First-principles data

amorphous HfO2 with 6.7 OH per nm², tetrakis(dimethylamido)hafnium adsorbed on a full inhibitor layer of isopropanol (bound by iPrOH + OH* → C3H7O* + H2O; 5.0 per nm²), 1.19 nm² cell by transition-state theory on optB88-vdW//r2SCAN+rVV10 (remark: not checked against measurements; one patch of a glass that a learned potential made; with estimated vibrations) -> common logarithm of k<sub>des</sub> in s⁻¹ for the molecularly adsorbed species leaving intact at 150 °C 8.6, common logarithm of k<sub>des</sub> in s⁻¹ for the molecularly adsorbed species leaving intact at 250 °C 10.6, common logarithm of k<sub>des</sub> in s⁻¹ for the molecularly adsorbed species leaving intact at 350 °C 11.9